First-principles data

formula, symmetry, case, theory, result
Au2ZnSnTe4, I-42m, -, rev-vdW-DF2, density of states within about 0.2 eV of the Fermi level 0.198 states/eV per atom
Zr3Ti4N7, C2/m, -1.6% uniaxial strain along [001], PET-OMAD-S (machine-learned potential), volume 10.3 Å³/atom